Computed values

| Formula | Symmetry | Functional | Calculated band-gap energy [eV] |
|---|---|---|---|
| cubic rubidium thallium rhodium bromide Rb₂TlRhBr₆ | #225 | HSE06 | 1.95 |
| Al2SiTe | I-42d | HSE06 | 1.58 |
| monoclinic lithium chromium vanadium oxide LiCrV₂O₇ | #5 | HSE06 | 3.18 |
| triclinic NaCm(SO₄)₂ | #2 | HSE06 | 6.97 |